First-principles data

| compound | symmetry | method | theoretical bandgap energy [eV] |
|---|---|---|---|
| rubidium chromium vanadium fluoride (Rb2CrVF6) | No. 123 | r²SCAN+U | 0.80 |